First-principles data

Sb3AsSe3 (R3m, rhombohedral), neutral antimony antisite on the selenium site (Sb_{Se}), 28-site supercell, all Δμ = 0 relative to the elemental phases / DFT (LDA) (remark: doubtful: it includes the strain energy of another functional's geometry) / defect formation energy: 0.88 eV
TaBiN2S (P-6m2, hexagonal), neutral bismuth vacancy (V_{Bi}), 30-site supercell, all Δμ = 0 relative to the elemental phases / DFT (r2SCAN) / defect formation energy: 1.85 eV